Computed values

| Crystal | Functional | Density of states within about 0.2 eV of the Fermi level [states/eV per atom] | Mean Fermi velocity [10⁵ m/s] |
|---|---|---|---|
| 1T-NbSe2 | HSE06+D3(BJ) | 0.451 | 6.038 |